r²SCAN gives an O atom (bonded to 3 In and 1 Ga; 3.38 Å from the defect) at an O vacancy holding one H (charge +1; as H on metal; the missing O was bonded to 2 In and 1 Zn; nearest metals In at 1.7 Å, In at 2.4 Å, Ga at 3.1 Å, Zn at 3.3 Å and In at 3.6 Å) in low-density amorphous InGaZnO$_4$ (4.75 g/cm³) (remark: not checked against measurements; a learned potential made the glass; without the cell's charged background, about 0.2 eV higher per unit of positive charge; with the core hole its sign may differ) an O 1s binding energy shift in the initial-state approximation, relative to the O mean in the pristine film of -0.21 eV and an initial-state ΔBE(O 1s) vs. the same atom without the defect of 0.13 eV.